Computed values

When a (110)-oriented surface of AlFeMnW (F-43m, #216) (slab thickness = 4.1 Å) is calculated with PBEsol+SOC, the surface energy per unit area is 2.86 J/m2.
When a (110)-oriented surface of InZnZr$_{2}$ (Pmmm, #47) (slab thickness = 7.4 Å) is calculated with DFT (PBEsol), the surface energy per unit area is 1.61 J/m2.
We ran DFT-LDA on a (110)-oriented surface of CuSc$_{3}$Mg$_{2}$ (P4/mmm, #123) (slab thickness = 4.6 Å) (remark: doubtful: it includes the strain energy of another functional's geometry) and found that its surface energy per unit area is 1.18 J/m2.
We ran EAM (force field) on a (11-20)-oriented surface of Cu$_{5}$AgCo (R3m, #160) (slab thickness = 6.5 Å) and found that its surface energy per unit area is 1.55 J/m2.
We ran hybrid DFT (HSE06) on a (101)-oriented surface of Al$_{5}$Ni$_{2}$Co$_{2}$Rh (P4/mmm, #123) (slab thickness = 5.6 Å) (remark: doubtful: it includes the strain energy of another functional's geometry) and found that its surface energy per unit area is 2.27 J/m2.
We ran PET-OMAD-S (machine-learned potential) on the (110) surface of HfAuCuIn (F-43m) (6.9 Å film) and found that its surface energy per unit area is 1.23 J/m2.
We ran MACE-MPA-0 (machine-learned potential) on a (11-20)-oriented surface of GaPdO$_{2}$ (R-3m, #166) (slab thickness = 13.2 Å) and found that its surface energy per unit area is 1.00 J/m2.
We ran DFT (PBEsol) on a (11-20)-oriented surface of titanium(II) selenide (P-6m2, #187) (slab thickness = 8.4 Å) and found that its surface energy per unit area is 1.50 J/m2.
We ran r2SCAN+D3(BJ)-ATM on a (10-10)-oriented surface of Zn$_{2}$Sc$_{2}$O$_{5}$ (P-3m1, #164) (slab thickness = 8.3 Å) and found that its surface energy per unit area is 1.51 J/m2.
We ran DFT-LDA on a (11-20)-oriented surface of ordered In$_{0.5}$Ga$_{0.5}$O (R-3m, #166) (slab thickness = 9.0 Å) (remark: doubtful: it includes the strain energy of another functional's geometry) and found that its surface energy per unit area is 1.42 J/m2.
When the (110) surface of CsCl-type LaAg (Pm-3m) (15.9 Å film) is calculated with r2SCAN+SOC, the surface energy per unit area is 0.80 J/m2.
We ran HISS on the (100) surface of VMo4 (C2/m) (12.6 Å film) (remark: doubtful: it includes the strain energy of another functional's geometry) and found that its surface energy per unit area is 3.41 J/m2.
We ran PET-OMAD-S (machine-learned potential) on the (0001) surface of TaW2Mo2 (R-3m) (4.6 Å film) and found that its surface energy per unit area is 3.17 J/m2.
We ran SCAN on a (001)-oriented surface of NaCl-type gallium(II) telluride (slab thickness = 17.4 Å) (remark: doubtful: it includes the strain energy of another functional's geometry) and found that its surface energy per unit area is 0.23 J/m2.
When the (11-20) surface of CaLa2Ir (R-3m) (8.3 Å film) is calculated with DFT (PBEsol), the surface energy per unit area is 0.86 J/m2.
We ran PET-OMat-S (machine-learned potential) on the (001) surface of Ti3Cr2N5 (Immm) (7.3 Å film) and found that its surface energy per unit area is 2.31 J/m2.
We ran DFT (r2SCAN) on a (100)-oriented surface of Sn$_{2}$Pb$_{3}$SeTe$_{4}$ (I4/mmm, #139) (slab thickness = 6.7 Å) and found that its surface energy per unit area is 0.46 J/m2.
When a (001)-oriented surface of CuTaGe (Pnma, #62) (slab thickness = 14.7 Å) is calculated with r2SCAN+SOC, the surface energy per unit area is 2.07 J/m2.
When a (110)-oriented surface of CuGd (Pm-3m, #221) (slab thickness = 12.2 Å) is calculated with DFT (PBEsol), the surface energy per unit area is 1.10 J/m2.
We ran HSE12s on a (11-20)-oriented surface of TiNb$_{3}$C$_{2}$Ge$_{2}$ (P3m1, #156) (slab thickness = 7.9 Å) (remark: doubtful: it includes the strain energy of another functional's geometry) and found that its surface energy per unit area is 2.46 J/m2.
When a (001)-oriented surface of InBa (Cmcm, #63) (slab thickness = 11.0 Å) is calculated with DFT (PBEsol), the surface energy per unit area is 0.53 J/m2.
When a (110)-oriented surface of WV$_{2}$HfN$_{2}$ (P4mm, #99) (slab thickness = 6.5 Å) is calculated with MACE-MPA-0 (machine-learned potential), the surface energy per unit area is 1.79 J/m2.
When a (010)-oriented surface of Pt$_{2}$W (Immm, #71) (slab thickness = 3.9 Å) is calculated with DFT (r2SCAN), the surface energy per unit area is 2.75 J/m2.
When a (001)-oriented surface of NbHf$_{2}$C$_{3}$ (I4/mmm, #139) (slab thickness = 20.4 Å) is calculated with LDA (VWN) (remark: doubtful: it includes the strain energy of another functional's geometry), the surface energy per unit area is 2.07 J/m2.
When a (110)-oriented surface of Al$_{4}$Ni$_{3}$Rh (P4/mmm, #123) (slab thickness = 8.2 Å) is calculated with PET-OMat-S (machine-learned potential), the surface energy per unit area is 1.57 J/m2.
We ran DFT (PBEsol) on the (11-20) surface of CaYPt4Sn2 (P-6m2) (11.3 Å film) and found that its surface energy per unit area is 1.24 J/m2.
We ran DFT (PBEsol) on a (100)-oriented surface of PdRhSrP$_{2}$ (I-4m2, #119) (slab thickness = 6.2 Å) and found that its surface energy per unit area is 1.01 J/m2.
When a (010)-oriented surface of Sn$_{2}$CuPdLa (P2$_{1}$/m, #11) (slab thickness = 11.1 Å) is calculated with hybrid DFT (HSE06) (remark: doubtful: it includes the strain energy of another functional's geometry), the surface energy per unit area is 1.06 J/m2.
When a (001)-oriented surface of Ga$_{5}$Au$_{2}$ (C2/c, #15) (slab thickness = 7.4 Å) is calculated with DFT (r2SCAN), the surface energy per unit area is 0.51 J/m2.
When a (001)-oriented surface of Ru$_{2}$Si (C2/m, #12) (slab thickness = 21.7 Å) is calculated with hybrid DFT (HSE06) (remark: doubtful: it includes the strain energy of another functional's geometry), the surface energy per unit area is 2.51 J/m2.
When a (001)-oriented surface of AlInAu$_{3}$ (P2$_{1}$/m, #11) (slab thickness = 16.1 Å) is calculated with r2SCAN-L (remark: doubtful: it includes the strain energy of another functional's geometry), the surface energy per unit area is 0.49 J/m2.
We ran DFT (PBEsol) on the (11-20) surface of Ti2WMoC4 (R3m) (4.6 Å film) and found that its surface energy per unit area is 3.35 J/m2.